DFT results

With r²SCAN+U, we obtain for tetragonal SrTb2Fe2O7 (P4_2/mnm) (remark: 4f levels left out) an E above hull of 0.0 meV atom⁻¹, a density of 7.05 g/cm3 and a total magnetization excluding 4f moments of 0.00 μB per formula unit.